DFT results

Within optB86b-vdW on r2SCAN geometries, interstitial germanium diffusion in hexagonal TiB2 in P6/mmm, no. 191 (remark: not checked against measurements) is found to have a barrier to migration parallel to the (001) plane of 3.51 eV, an Em (3D), upper bound of 3.75 eV, a ΔE (true interstitial − most stable form, on a host atom's site) of 2.78 eV and an activation energy for migration as a true interstitial, with no stop on a host atom's site of 0.73 eV.